Formula  Symmetry  Case  Theory  Result
RhPt8Al2  C2/m  (001) surface, 5.9 Å film  DFT-HSE06  vacuum work function 4.89 eV
HfTa2Nb2C5  R-3m, No. 166  Ta-site Ti, 1 in every 8 substituted  SevenNet-l3i5 (machine-learned potential)  substitutional energy -0.90 eV
Co3AgCu3  R3m, No. 160  -  EAM (force field)  bulk elastic modulus 133 GPa
Nb2W2Mo3  C2/m, No. 12  (100) slab, film 9.9 angstroms in thickness  DFT-PBEsol  vacuum work function 4.00 eV
Y4Ni3RuGa  Cm, No. 8  -  DFT-HSE06  DOS within ~0.4 eV of E_F 0.544 states/eV per atom
MoRu5Co  P3m1, No. 156  Ru-site Cu (site 4 of 10), doped with 10% copper  optB88-vdW  DOS within ~0.4 eV of E_F 1.022 states/eV per atom; spin polarization ratio near the Fermi energy -0.45 %; net μ_spin per cell 0.962 μ_B; maximum site-projected spin moment 0.885 μ_B
ordered W0.1Mo0.9  P4/mmm, No. 123  (110) slab, film 8.9 angstroms in thickness  DFT-r2SCAN  surface energy 3.09 J/m^2
SrGe2  Pnma  neutral Ge vacancy (site 1 of 3), 24-atom cell, Ge-rich  MACE-MPA-0+D3(BJ) (machine-learned potential)  defect formation enthalpy ΔH_f 1.05 eV